Computed values

Formula, Case, Theory, Remark, Energy relative to the bulk rutile (P42/mnm) phase [meV per cation], Energy of the crystal that it was cut from relative to the bulk rutile (P42/mnm) phase [meV per cation]
freestanding (111)-oriented brookite (Pbca) TiO₂ film 3 cation layers thick, "indexed on a 9.2 × 5.4 × 5.1 Å cell, bare", r2SCAN+rVV10, not checked against measurements; these methods wrongly put other TiO2 phases below rutile, 444.4, -15.8